With HISS, we obtain for Pd_{Au} in auricupride (Cu3Au) (1 out of 8) an electronic DOS in a window of about ±0.4 eV centered on the Fermi energy of 0.196 states/eV per atom.

With PET-OMAD-S (machine-learned potential), we obtain for Pd5AuPt2 in #139 a K0 of 206 GPa.

Calculations on Cu_{Ru} in RhRu3 in #194 (1 out of 18) with r2SCAN meta-GGA yield a lattice constant a of 5.396 Å, a lattice constant c of 4.276 Å, an avg. dopant–NN distance (12 neighbors) of 2.676 Å and a change in average atomic volume of -0.381 %.

Calculations on neutral Pt_{Ga} (site 2 of 2) in Ga3Pt12Mg in #123 (vs. pure elements, 32 atoms/cell) with PET-OMAD-S (machine-learned potential) yield a defect formation energy of 1.91 eV.

With r2SCAN meta-GGA, we obtain for a neutral Al interstitial in Hf4Nb2Al3C3 in C2/c (24-atom cell) a max. displacement of host atoms of 0.633 Å.

With HSE06 hybrid DFT, we obtain for Al2In2Sc3N7 in #166 a calculated widest band gap in the vicinity of the Fermi level of 1.745 eV and a calculated HOMO-LUMO gap of 1.745 eV.

With HSE06 hybrid DFT, we obtain for neutral H_{i} in AlIn2N2As in #156 (24-atom supercell) an electronic DOS in a window of about ±0.4 eV centered on the Fermi energy of 0.073 states/eV per atom.

With HSE06 hybrid DFT, we obtain for P_{As} (site 2 of 2) in In7As4Sb3 in #146 (1 out of 8) a ΔE_sub of 0.13 eV.

Calculations on Sc3Ta2NbC6 in C2/m with PBEsol+DMFT yield a largest long-lived d-shell local moment in the paramagnetic state of 0.000 μ_B, a highest instantaneous on-site magnetic moment of the d electrons of 1.623 μ_B and a QP mass enhancement of 1.006.

With r2SCAN meta-GGA, we obtain for Bi_{Sn} (site 1 of 2) in a sheet of Sn3Se4 (1 out of 12) (remark: doubtful: the cells may differ in a second way, such as a distortion that only some of them made, so their differences needn't come from the stated change) a lattice constant a of 4.069 Å, a vertical height h between the lowest and highest atoms of 10.37 Å, an avg. dopant–NN distance (6 neighbors) of 3.014 Å and a relative variation of the area per atom of 1.208 %.

Calculations on a free-standing 2D crystal of AlB2N3 in #193 (1 ML) with DFT-LDA yield an ionization energy of 5.72 eV.

Calculations on a neutral Mg vacancy (site 1 of 2) in Mg2La in P63/mmc (36-atom cell, La-rich) with r2SCAN meta-GGA yield a defect formation energy of 1.19 eV.

Calculations on TaSe2 in Cmce with rVV10 yield a ΔHf of -0.73 eV atom⁻¹.

Calculations on the (010) La4N2O3 surface in #12 (slab thickness = 3.7 Å) with DFT-LDA yield an ionization energy of 3.14 eV.

With DFT-LDA, we obtain for the (100) Zn2BaSb2 surface in #129 (slab thickness = 10.1 Å) an electronic DOS in a window of about ±0.2 eV centered on the Fermi energy of 0.384 states/eV per atom.

With HSE06 hybrid DFT, we obtain for neutral Cu_{i} in Sc2Ba2O5 in #46 (vs. pure elements, 36 atoms/cell) (remark: doubtful: it includes the strain energy of another functional's geometry) a defect formation energy of 2.95 eV.